Q: What does TPSS give for an In atom occupying a Ga lattice site (In_Ga) in Mg5GaSn in P4/mmm, no. 123 (1 out of 8) (remark: doubtful)?
A: The DOS within ~0.4 eV of EF is 0.287 states/eV per atom.

Task: estimate the r2SCAN+D3(BJ) result for Pd substituting for Sn in NiAs-type SnCu in P63/mmc (1 in 16).
Answer: DOS within ~0.4 eV of EF 0.326 states/eV per atom

Task: estimate the DFT (LDA) result for HfCoGe in P4/nmm, no. 129.
Answer: DOS within ~0.4 eV of EF 0.735 states/eV per atom

Q: What does DFT-r2SCAN give for a S atom occupying a Se lattice site (S_Se) (site 1 of 3) in La8Ge3Se5 in R-3m, no. 166 (1 out of 10)?
A: The DOS within ~0.4 eV of EF is 0.286 states/eV per atom.

Q: What does BEEF-vdW give for Sn3Ge5 in Fmm2?
A: The DOS within ~0.4 eV of EF is 0.089 states/eV per atom.

Q: What does DFT-r2SCAN give for Mn substituting for Cu (3-fold site) in Ca2LaCu4Si4 in C2/m (1 in 12)?
A: The DOS within ~0.4 eV of EF is 0.431 states/eV per atom, the spin polarization near the Fermi level is -2.80 %, the net spin magnetization integrated over the cell is 3.893 μB and the maximum spin magnetic moment on a single atom is 3.765 μB.

Task: estimate the DFT (LDA) result for a neutral S interstitial in Y3SeS2 in P-3m1 (24-atom cell).
Answer: DOS within ~0.4 eV of EF 0.423 states/eV per atom

Q: What does r2SCAN+SOC give for a neutral N vacancy (next to 3 Y and 3 Zr) in Y5Zr3N8 in R-3m (32-atom cell)?
A: The DOS within ~0.4 eV of EF is 0.232 states/eV per atom.